{"compound": "bare β-Si3N4(0001)", "system": "surface N atom (bonded to N and 2 Si; 0.9 Å below the adsorbate-free surface's top heavy atom) beside adsorbed atomic O, coverage 0.67 per nm²", "method": "HSE06 ΔSCF on r2SCAN+rVV10 geometries", "remark": "its lab check passed, but had no case like this; the surface is metastable, as it has a lower form; a bond of the surface opens", "N 1s BE (vs. E_vac of the adsorbate-free surface, one-point calibration to experiment) [eV]": 404.05, "XPS chemical shift of N 1s from the substrate component [eV]": 1.39}
{"compound": "α-quartz SiO2(0001) with 9.7 geminal silanols per nm²", "system": "N atom (in C12H33HfN4; bonded to 2 C and Hf; one of 3 alike) of reacted Hf(NEtMe)4 (turned into C12H33HfN4 (with H from the slab, on O)), coverage 0.70 per nm²", "method": "HSE06 ΔSCF on r2SCAN+rVV10 geometries", "remark": "its lab check passed, but had no case like this; other products may be lower", "N 1s BE (vs. E_vac of the adsorbate-free surface, one-point calibration to experiment) [eV]": 402.71}
{"compound": "AlN(101̄0) with coadsorbed NH₂ and H, one on each first-layer Al and N atom, respectively", "system": "surface N atom (bonded to 2 H and Al, and to Al of the adsorbate; donating 2 H bonds to N; level with the adsorbate-free surface's top heavy atom) beside the adsorbed product of the step N-H* + AlMe3 → N-AlMe2* + CH4, adsorbed at an areal density of 1.08/nm²", "method": "HSE06 ΔSCF on r2SCAN+rVV10 geometries", "remark": "its lab check passed, but had no case like this; the product may have lower forms", "N 1s BE (vs. E_vac of the adsorbate-free surface, one-point calibration to experiment) [eV]": 402.68, "XPS chemical shift of N 1s from the substrate component [eV]": 1.74}